Simulation summary

r²SCAN predicts that the (110) surface of Au8Ag3In2 [Cmmm] (21.0 Å film) has a surface formation energy of 0.80 J/m².

vdW-DF-cx predicts that the (010) face of calcium iridium boride CaIr2B2 [No. 70] (6.9 Å film) (remark: doubtful: it includes the strain energy of another functional's geometry) has a surface formation energy of 2.26 J/m².

SCAN predicts that the (11-20) surface of Ge2SeTe [R3m] (8.2 Å film) has a surface formation energy of 0.28 J/m².

PET-MAD-S 1.6 (machine-learned potential) predicts that the (11-20) face of cesium thallium telluride CsTlTe [No. 156] (12.4 Å film) has a surface formation energy of 0.16 J/m².

GGA-PBEsol predicts that the (001) surface of MgIn8 [I4/mmm] (4.9 Å film) has a surface formation energy of 0.52 J/m².

r²SCAN predicts that the (010) face of iron nickel selenide FeNiSe4 [No. 14] (11.6 Å film) (remark: doubtful: it includes the strain energy of another functional's geometry) has a surface formation energy of 0.51 J/m².

CHGNet 0.3.0 (machine-learned potential) gives the (11-20) ordered In0.5Al0.5As0.5Sb0.5 surface [No. 156] (10.8 Å film) a surface formation energy of 0.21 J/m².

PET-OMAD-S (machine-learned potential) predicts that the (11-20) ordered Hg0.4Zn0.6Se0.4Te0.6 surface [No. 160] (6.5 Å film) has a surface formation energy of 0.28 J/m².

r²SCAN predicts that the (001) face of Ba-Ca-Sn compound BaCa2Sn [No. 63] (18.0 Å film) has a surface formation energy of 0.62 J/m².

HSE gives the (11-20) ordered Mg0.25Cd0.5Zn0.25S surface [No. 160] (4.0 Å film) a surface formation energy of 0.35 J/m².

LDA gives the (11-20) face of lanthanum cobalt silicide La2CoSi [No. 160] (6.1 Å film) (remark: doubtful: it includes the strain energy of another functional's geometry) a surface formation energy of 1.13 J/m².

MACE-MPA-0 (machine-learned potential) gives the (010) face of Ca-Ni compound Ca2Ni [No. 62] (5.9 Å film) a surface formation energy of 0.55 J/m².

HSE12s gives the (100) surface of CaScTaIr2 [I-4m2] (4.3 Å film) (remark: doubtful: it includes the strain energy of another functional's geometry) a surface formation energy of 1.54 J/m².

GGA-PBEsol predicts that the (100) surface of D022 VPd3 [I4/mmm] (3.8 Å film) (remark: not the ground state) has a surface formation energy of 2.09 J/m².

HISS gives the (010) surface of Mg2CdZnSe4 [Cm] (8.3 Å film) (remark: doubtful: it includes the strain energy of another functional's geometry) a surface formation energy of 0.39 J/m².

r2SCAN+rVV10 predicts that the (10-10) face of Fe-Pt compound FePt2 [No. 189] (19.1 Å film) (remark: doubtful: it includes the strain energy of another functional's geometry) has a surface formation energy of 2.27 J/m².

GGA-PBEsol gives the (001) KAsF6 surface [No. 12] (16.8 Å film) a surface formation energy of 0.04 J/m².

HSE gives the (100) surface of CaCoNiGe2 [I-4m2] (4.0 Å film) (remark: doubtful: it includes the strain energy of another functional's geometry) a surface formation energy of 1.13 J/m².

r²SCAN gives the (10-10) surface of SrAu6Si [R-3m] (3.9 Å film) a surface formation energy of 0.74 J/m².

r²SCAN predicts that the (100) face of Mo-Rh-Pt compound Mo2Rh2Pt5 [No. 12] (16.5 Å film) has a surface formation energy of 2.28 J/m².

HISS gives the (001) face of Hf-Co-Al compound HfCoAl2 [No. 63] (9.9 Å film) (remark: doubtful: it includes the strain energy of another functional's geometry) a surface formation energy of 2.34 J/m².

r²SCAN predicts that the (001) face of hafnium iron germanide HfFeGe [No. 139] (13.1 Å film) has a surface formation energy of 1.77 J/m².

TM gives the (11-20) face of hafnium telluride HfTe [No. 187] (7.4 Å film) (remark: doubtful: it includes the strain energy of another functional's geometry) a surface formation energy of 1.30 J/m².

HSE predicts that the (101) face of Ba-Sr-Zn compound BaSr4Zn [No. 123] (11.6 Å film) (remark: doubtful: it includes the strain energy of another functional's geometry) has a surface formation energy of 0.45 J/m².